| Formula | Symmetry | System | Method | Remark | Result |
|---|---|---|---|---|---|
| wurtzite zinc(II) oxide | - | -2% uniaxial deformation along [0001] | Tersoff (force field) | - | energy relative to the unstrained cell 2.184 meV/atom; uniaxial stress, positive in tension -2.953 GPa |
| tetragonal B3N2P | I-4m2 | (100) biaxial strain, ε = -1% | GFN1-xTB (tight binding) | - | energy relative to the unstrained cell 3.469 meV/atom; mean in-plane stress, positive in tension -7.231 GPa |
| cubic trilithium antimonide | - | -0.5% uniaxial deformation along [111] | vdW-DF-cx | - | energy relative to the unstrained cell 0.159 meV/atom; uniaxial stress, positive in tension -0.552 GPa |
| Pt2Al3 | P-3m1 | +3% biaxial strain in the (0001) plane | PBEsol | - | energy relative to the unstrained cell 26.32 meV/atom; mean in-plane stress, positive in tension 8.521 GPa |
| NaCl-type lanthanum monoselenide | - | (001) biaxial strain, ε = +0.5% | PET-OMat-S (machine-learned potential) | - | energy relative to the unstrained cell 0.800 meV/atom; mean in-plane stress, positive in tension 0.884 GPa |
| WC-type molybdenum monophosphide | - | -1.5% uniaxial deformation along [11-20] | PET-OMAD-S (machine-learned potential) | - | energy relative to the unstrained cell 2.100 meV/atom; uniaxial stress, positive in tension -3.317 GPa |
| tetragonal GaB2N2P | I-4m2 | (001) biaxial strain, ε = +3.6% | MACE-MPA-0 (machine-learned potential) | - | energy relative to the unstrained cell 13.05 meV/atom; mean in-plane stress, positive in tension 6.294 GPa |
| hcp metallic lithium | - | +1.5% uniaxial deformation along [0001] | PBE | doubtful: the k-mesh, or the interpolation on it, may be too coarse | energy relative to the unstrained cell 0.398 meV/atom; uniaxial stress, positive in tension 0.633 GPa |
| brucite (MgH2O2) | - | strained +1.2% in shear between [11-20] and [1-100] | r2SCAN+D3(BJ) | - | energy relative to the unstrained cell 0.229 meV/atom; shear stress 0.795 GPa |
| zinc-blende ZnSe | - | (001) biaxial strain, ε = -1% | PBE | - | energy relative to the unstrained cell 1.102 meV/atom; mean in-plane stress, positive in tension -0.753 GPa |
| cubic aluminium antimonide | - | +3% uniaxial deformation along [110] | PBE | - | energy relative to the unstrained cell 6.062 meV/atom; uniaxial stress, positive in tension 2.131 GPa |
| zinc-blende ZnS | - | +3% uniaxial deformation along [001] | PET-OMat-S (machine-learned potential) | - | energy relative to the unstrained cell 3.567 meV/atom; uniaxial stress, positive in tension 1.929 GPa |
| tetragonal Sc2InN3 | I4/mmm | -2.4% uniaxial deformation along [001] | PET-OMAD-S (machine-learned potential) | - | energy relative to the unstrained cell 5.950 meV/atom; uniaxial stress, positive in tension -7.011 GPa |
| rhombohedral ordered ZnS0.5Te0.5 | R3m | -0.5% uniaxial deformation along [0001] | Stillinger-Weber (force field) | - | energy relative to the unstrained cell 0.184 meV/atom; uniaxial stress, positive in tension -0.489 GPa |
| rhombohedral C (carbon) | R-3m | (0001) biaxial strain, ε = -3% | LDA | - | energy relative to the unstrained cell 67.57 meV/atom; mean in-plane stress, positive in tension -43.99 GPa |
| rhombohedral ordered Mg0.5Zn0.5O | R-3m | (0001) biaxial strain, ε = +4.5% | PET-MAD-S 1.6 (machine-learned potential) | - | energy relative to the unstrained cell 40.86 meV/atom; mean in-plane stress, positive in tension 14.38 GPa |
| 2H-SnS2 | P-3m1 | -0.8% biaxial strain in the (0001) plane | MACE-MPA-0+D3(BJ) (machine-learned potential) | - | energy relative to the unstrained cell 1.618 meV/atom; mean in-plane stress, positive in tension -1.492 GPa |
| wurtzite aluminium nitride | - | +1% uniaxial deformation along [11-20] | PET-OMAD-S (machine-learned potential) | - | energy relative to the unstrained cell 1.012 meV/atom; uniaxial stress, positive in tension 3.044 GPa |
| wurtzite carborundum | - | -2.25% (10-10) biaxial strain, out-of-plane dimension fixed | PBEsol | - | energy relative to the unstrained cell 19.99 meV/atom; mean in-plane stress, positive in tension -14.29 GPa |
| CsCl-type MgY | - | +2.4% uniaxial deformation along [110] | CHGNet 0.3.0 (machine-learned potential) | - | energy relative to the unstrained cell 1.267 meV/atom; uniaxial stress, positive in tension 0.632 GPa |
| cubic potassium tantalum oxide | - | -1.5% uniaxial deformation along [001] | PET-OMAD-S (machine-learned potential) | - | energy relative to the unstrained cell 3.864 meV/atom; uniaxial stress, positive in tension -6.656 GPa |
| hexagonal Li3As (trilithium arsenide) | P63/mmc | +3% uniaxial deformation along [0001] | PBEsol+D3(BJ) | - | energy relative to the unstrained cell 3.747 meV/atom; uniaxial stress, positive in tension 2.980 GPa |
| B1 lead sulphide | - | (001) biaxial strain, ε = +1% | PBEsol | - | energy relative to the unstrained cell 2.376 meV/atom; mean in-plane stress, positive in tension 1.504 GPa |
| AuGa2 | Fm-3m | +2.4% uniaxial strain along [001] | CHGNet 0.3.0 (machine-learned potential) | - | energy relative to the unstrained cell 0.341 meV/atom; uniaxial stress, positive in tension 0.136 GPa |